Simulation summary

compound; symmetry; theory; cell volume per atom [A^3/atom]
LiPbH3; Pm-3m, #221; DFT-LDA; 10.0
GeSi3C4; R3m; PET-OMAD-S (machine-learned potential); 11.3